DFT results

Within r2SCAN+rVV10, the etch step (*Si)SiH(OH)2 + HF(g) → *SiH + SiHF(OH)2(g) (HF breaking the last Si-Si back bond) on Si(111), with one H on each top Si atom (1.15 nm² cell) is found to have a change in surface-normal dipole per cell at the TS vs. the pre-reaction surface (outward positive) of -0.23 e Å, a transition-state Hirshfeld charge of the reacting fluorine atom of -0.19 e, a transition-state Hirshfeld charge of the reacting hydrogen atom of 0.02 e and a change in perpendicular dipole moment per cell from the starting surface to the end of the step (positive towards the vacuum, any evolved gas removed) of -0.11 e Å.

Within r2SCAN+rVV10, the etch step (*N)2SiF2 + HCl(g) → (*N)SiClF2 + *NH (HCl breaking the Si-N back bond; once the site has reacted with 1 HF; the site also has a dative bond to *NH) on non-crystalline Si3N4 with surface concentrations [NH2] = 4.3 nm⁻² and [NH] = 4.3 nm⁻² (at the Si that starts bonded to F at 1.64, F at 1.68, N at 1.86, N at 1.96 and N at 1.97 Å, whose 1.86 Å bond breaks, 1.16 nm² cell) (remark: its edge-sharing tetrahedra may be unusually reactive; one patch of a glass that a learned potential made; one site of one small amorphous model; other bonds change too; the surface is metastable, as it has a lower form) is found to have a μ_⊥(products adsorbed) − μ_⊥(initial surface) per cell, positive toward the vacuum of 0.15 e Å.